Calculated properties

| crystal | space group | system | method | remark | result |
|---|---|---|---|---|---|
| bare Rh(111) slab | - | C atom (bonded to H and 2 C, and to Rh of the surface) of intact adsorbed acetylacetone (enol), at a coverage of 1.01/nm² | r2SCAN+rVV10 | - | C–H bond length 1.09 angstrom; shortest C–C bond length 1.44 angstrom; C-C bond length (max) 1.47 angstrom; C–Rh bond length to the surface 2.17 angstrom; Δz above the uppermost heavy atom of the adsorbate-free surface 2.1 angstrom |
| bare Mo(110) | - | C atom (bonded to 2 H, C and Ru; one of 2 alike) of intact adsorbed tricarbonyl(2,3-dimethylbutadiene)ruthenium, coverage 0.89 per nm² | r2SCAN+rVV10 | at best metastable, as a reacted form is lower | C–H bond length 1.08 angstrom; d(C–C) 1.42 angstrom; C–Ru bond length 2.21 angstrom; Δz above the uppermost heavy atom of the adsorbate-free surface 3.8 angstrom |
| α-quartz SiO2 | P3221 | C on O's site next to interstitial H, charge +1, C1 symmetry | PBEsol at r2SCAN's lattice | - | length of the defect's C-H bond 1.108 angstrom |
| β-Si3N4(0001) surface with 6.0 NH2 and 6.0 NH groups per nm² | - | C atom (in C9H24HfN3; bonded to 2 H, N and C; one of 3 alike) of the adsorbed product of the step N-H* + Hf(NEtMe)4 → N-Hf(NEtMe)3* + HNEtMe, at a coverage of 0.67/nm² | r2SCAN+rVV10 | the product may have lower forms | C–H bond length 1.10 angstrom; C–N bond length 1.45 angstrom; d(C–C) 1.52 angstrom; Δz above the uppermost heavy atom of the adsorbate-free surface 2.9 angstrom |